Simulation summary

Crystal	Symmetry	Functional	N 2p orbital occupancy per atom	N 2p-band center vs. VBM (occupied states) [eV]
C3H8ON2	Fdd2	r2SCAN+rVV10	3.8	-4.91